DFT results

## hexagonal ordered NaSe0.5S0.5 (space group P6_3mc)
PBEsol results
volume: 23.1 Å³/atom